Computed values

## gas-phase dissociation AlMe3(C2H4) → AlMe2(C2H4) + CH3
r2SCAN-D4//ωB97X-D3(BJ) results
remark: not checked against measurements
bond dissociation energy (BDE) at 0 K: 2.32 eV

## gas-phase dissociation MoCpMe2 → MoCpMe + CH3
ωB97M-V//ωB97X-D3(BJ) results
remark: not checked against measurements; a ground state's spin is unsure
bond dissociation energy (BDE) at 0 K: 2.36 eV

## gas-phase dissociation GeH(NMe2)2 → GeH(NMe2) + NMe2
B2GP-PLYP-D3(BJ)//ωB97X-D3(BJ) results
remark: not checked against measurements
bond dissociation energy (BDE) at 0 K: 1.30 eV

## vapor-phase Ir(C2H4)(CO) splitting into neutral Ir(CO) and C2H4 fragments
B2GP-PLYP-D3(BJ)//ωB97X-D3(BJ) results
remark: not checked against measurements
bond dissociation energy (BDE) at 0 K: 1.71 eV